Simulation summary

According to LAK on r²SCAN geometries, a Zn atom (with a share of the trapped electrons; neighbours O at 1.98, 1.99 and 2.17 Å; nearest metal In at 2.57 Å; 1.68 Å from the defect) at an O vacancy (charge 0; the missing O was bonded to 3 In and 1 Zn; nearest metals In at 1.7 Å, Zn at 1.7 Å, In at 2.3 Å, In at 2.6 Å and Ga at 3.6 Å) in glassy InGaZnO4 (remark: such values missed their lab check; a learned potential made the glass) has a ⁶⁷Zn quadrupolar coupling constant C_Q of 23.5 MHz and a quadrupole asymmetry parameter η of 0.18.